Simulation summary

- CaY3 in P-6m2: r2SCAN universal anisotropic index 0.34